First-principles data

Task: estimate the r2SCAN result for neutral Ga on the Sb site (GaSb) (site 2 of 7) in triclinic Ga$_{6}$AlSb$_{7}$ in P1 (28-atom cell).
Answer: average outward relaxation of the first-neighbor shell around the defect -0.154 angstrom and largest displacement of a host atom 0.177 angstrom